Computed values

Q: What does r²SCAN give for La3RuCu (C2/m)?
A: The mean Bader basin volume (La) is 26.8 Å³, the mean Bader basin volume (Ru) is 27.4 Å³ and the mean Bader basin volume (Cu) is 26.4 Å³.